Simulation summary

crystal, space group, system, method, remark, substitutional energy [eV]
S6SeSn4Te, Cm, "In(Sn) center (next to 5 S and 1 Te), sublattice concentration 1/8", r²SCAN+rVV10, doubtful: it includes the strain energy of another functional's geometry, 0.20
Co2Te2Y7, Imm2, "P(Te) center (8-fold site), sublattice concentration 1/6", DFT (LDA), doubtful: it includes the strain energy of another functional's geometry, 0.04
CaSiN2 (calcium silicon nitride), Pna2_1, "As(N) center (site 2 of 2), sublattice concentration 1/16", DFT-r2SCAN, -, 3.12
HfNb3WC5, R3m, "Ti substituting for W, 1 in 4", PET-OMAD-S (machine-learned potential), -, -2.66
Zn2Sn2P3Sb, C2, "Se substituting for Sb, 1 in 4", DFT (LDA), doubtful: it includes the strain energy of another functional's geometry, -0.22
Mg2O7Zn5, C2/m, "Cd(Zn) center (site 1 of 3), sublattice concentration 1/15", r²SCAN+D3(BJ)-ATM, -, 1.11
Cd2HgO3, R-3m, "Tl(Cd) center, sublattice concentration 1/8", SevenNet-0 (machine-learned potential), -, 0.70
Cd3Mg2S6Zn, P3m1, "Ag(Cd) center (site 1 of 3), sublattice concentration 1/12", DFT (LDA), doubtful: it includes the strain energy of another functional's geometry, 2.07
MnPtPd2, P4/mmm, "Co substituting for Mn, 1 in 8", DFT-r2SCAN, -, 1.43
Ag2MgS4Si, I-42m, "Ga(Si) center, sublattice concentration 1/4", MS-PBEl, doubtful: it includes the strain energy of another functional's geometry, 0.83
Al5MoTi2, P4/mmm, "Hf(Ti) center (site 2 of 2), sublattice concentration 1/8", DFT-PBEsol, -, 0.23
F6NiRh, R-3, "Pt(Ni) center, sublattice concentration 1/4", DFT-PBEsol, -, 1.99
Hf5C3Sn2, C2/m, "P substituting for C (site 2 of 2), 1 in 9", PET-OMAD-S (machine-learned potential), -, 0.37
Cd5S5TeZn, P3m1, "Ga(Cd) center (site 1 of 5), sublattice concentration 1/20", SCAN+rVV10, doubtful: it includes the strain energy of another functional's geometry, 1.04
purple plague (AuAl2), Fm-3m, "Ti substituting for Au, 1 in 8", DFT-r2SCAN, -, 3.15
Al3Ir, P4_2/mnm, "Fe(Ir) center, sublattice concentration 1/8", r²SCAN+rVV10, -, 1.55
Co2Si2W, I4/mmm, "Nb(W) center, sublattice concentration 1/5", r²SCAN+rVV10+SOC, doubtful: it includes the strain energy of another functional's geometry, -2.32
CoFe3Nb2, R-3m, "Ga(Co) center, sublattice concentration 1/4", DFT-HSE06, doubtful: it includes the strain energy of another functional's geometry, -0.11
Co2HfSi2, I4/mmm, "Fe(Co) center, sublattice concentration 1/10", DFT-HSE06, -, 0.90
BiHInRb, R3m, "Ge(Bi) center, sublattice concentration 1/8", vdW-DF2, doubtful: it includes the strain energy of another functional's geometry, 0.73
CdCN2, R-3m, "Hf substituting for Cd, 1 in 8", r²SCAN+rVV10, doubtful: it includes the strain energy of another functional's geometry, -1.32
As4Co2Pd2Ti3, Pm, "Au(Pd) center (10-fold site), sublattice concentration 1/6", DFT-HSE06, -, 1.30
CGaHfTa, P-3m1, "In(Ga) center, sublattice concentration 1/8", DFT-PBEsol, -, 0.51
tetragonal ZnNaK2F6, I4/m, "Rb dopant on a K site, substitution level 1/6", DFT-HSE06, doubtful: the cell isn't fully relaxed, 0.12